Simulation summary

Compound; Space group; Case; Theory; Electron affinity [eV]
(101) SrZnSbF surface; P4/nmm; top layer Sb, then ZnF, from the bulk band edges; DFT-r2SCAN; 4.04